CH3CH2I* → CH2CH2I* + H* on Rh(111) already carrying 3.0 × 10¹⁴ CH2CHCH2/cm², periodic surface cell of 1.01 square nanometres by harmonic transition-state theory on r2SCAN+rVV10//rev-vdW-DF2 (remark: the same calculation in rev-vdW-DF2 missed its lab check on clean surfaces' barriers; the slab's lower magnetic state isn't used) -> log10 of the forward rate constant in s⁻¹ (200 °C) 3.0, log10 of the forward rate constant in s⁻¹ (300 °C) 4.5, log10 of the forward rate constant in s⁻¹ (400 °C) 5.5
amorphous InGaZnO_x (In/Ga/Zn molar ratio 1/3/2), O atom (bonded to 1 In, 2 Ga and 1 Zn; to 2 Ga and 1 Zn without the defect; 2.50 Å from the defect) at an O vacancy holding two H (charge 0; as two H on metals; the missing O was bonded to 2 Ga and 2 Zn; nearest metals Zn at 1.9 Å, Ga at 2.0 Å, Ga at 2.1 Å, Zn at 2.4 Å and Zn at 3.4 Å) by DFT (r2SCAN) (remark: such values missed their lab check; a learned potential made the glass) -> quadrupole coupling C_Q of ¹⁷O -3.06 MHz, field-gradient asymmetry η 0.72
RhSi (Pnma), Ca migration by the vacancy mechanism, on Si's site, paired with a vacancy of Si, axes b < a < c, rich limits set by the pure elements or spontaneous vacancies, ignoring other compounds by PBEsol on r2SCAN geometries (remark: the same calculation in r2SCAN missed its lab check; an upper bound; diffusion in real samples may be far faster) -> activation energy of diffusion with equilibrium vacancies (Rh-rich) 2.27 eV, activation energy of diffusion with equilibrium vacancies (Si-rich) 4.04 eV
gas-phase abstraction MoHCp(CO)3 + CH3 → MoCp(CO)3 + CH4 by transition-state theory with Eckart tunneling on PBE0-D3(BJ)//ωB97X-D3(BJ) (remark: not checked against measurements; overstated, as the saddle lies below the reactants) -> log10 of the rate constant in cm³ molecule⁻¹ s⁻¹ (100 °C, high-pressure limit) -11.8, log10 of the rate constant in cm³ molecule⁻¹ s⁻¹ (200 °C, high-pressure limit) -11.9, log10 of the rate constant in cm³ molecule⁻¹ s⁻¹ (300 °C, high-pressure limit) -12.0, log10 of the rate constant in cm³ molecule⁻¹ s⁻¹ (400 °C, high-pressure limit) -12.0